DFT (r2SCAN) predicts that WFeMn2O6 (space group P1) has a Curie-Weiss temperature θCW of -203 K.
r²SCAN+rVV10 gives cubic CdS(110) covered by orthorhombic Mo2C(010) a shortest film–substrate distance of 2.18 Å and an interface dipole Δ of -0.24 eV.
r²SCAN+SOC predicts that MnAl3 (space group P42/mnm) has an orbital moment per Mn atom (M ∥ c) of 0.019 μ_B and a m_orb(Mn) for M ∥ a of 0.017 μ_B.
r²SCAN with HSE06 band edges gives F on O's site in Cu2O (space group Pn-3m) a (+/0) thermodynamic transition level above the valence band edge of 0.26 eV and a (+/0) thermodynamic transition level below the conduction band edge of 1.77 eV.
DFT (r2SCAN) predicts that Co11Tm3B4 (space group P6/mmm) has a DOS at the Fermi level of 0.45 per eV per atom.
DFT (r2SCAN) gives Fe7GaAl4 (space group P-3m1) a DOS spin polarization at EF of -35 %.
r²SCAN+rVV10 predicts that Tl2HgHfCl6 (space group R3) has a zz component of the Hg electric-field-gradient tensor in its principal axis system of -1.16 ×10²¹ V/m², an EFG asymmetry parameter η at the Hg site of 0.00, a size of the Hg NMR quadrupolar coupling CQ of 10.9 MHz, a highest nuclear quadrupole resonance frequency of mercury of 5.43 MHz and a zz component of the Hf electric-field-gradient tensor in its principal axis system of -1.17 ×10²¹ V/m².
DFT (r2SCAN) gives IrBi2YO8 (space group Cmmm) a zz component of the Ir electric-field-gradient tensor in its principal axis system of 6.47 ×10²¹ V/m², an EFG asymmetry parameter η at the Ir site of 0.13, a size of the Ir NMR quadrupolar coupling CQ of 128 MHz and a highest nuclear quadrupole resonance frequency of iridium of 64.0 MHz.